Simulation summary

1. K2NaGaH6 in Fm-3m: SG4 mean electron effective mass 0.35 m_e